Computed values

Crystal, Space group, System, Functional, Mean O–Ge distance over 2 neighbors of the defect O atom in a 64-site cell with one k-point [angstrom], "Shortest F–Ge bond length at the defect (64-site supercell, single k-point) [angstrom]"
diamond-cubic Ge, Fd-3m, "interstitial F next to interstitial O, at the measured lattice, charge +1, Cs symmetry", PBEsol, 1.808, 1.910